Computed values

r²SCAN+rVV10+SOC predicts that an antimony atom occupying a silicon lattice site in Fe3C-type Pt3Si (1/8 substitution) has a DOS within ~0.4 eV of EF of 0.322 states/eV per atom. r²SCAN gives a neutral Mn-on-Au antisite (site 3 of 3) in MnAu3 (Fmmm) (32-atom cell) a DOS within ~0.4 eV of EF of 0.321 states/eV per atom, a degree of spin polarisation around EF of -8.94 %, a total spin magnetic moment of the cell of 4.173 Bohr magnetons and a maximum spin magnetic moment on a single atom of 4.427 Bohr magnetons.